DFT results

PBE0 run on Sn₃Pb₃SeS₅ (Cm) (remark: doubtful: it includes the strain energy of another functional's geometry) finished: ΔE_mix vs. R3m PbSnSe₂ and R3m PbSnS₂ = 1.051 meV per atom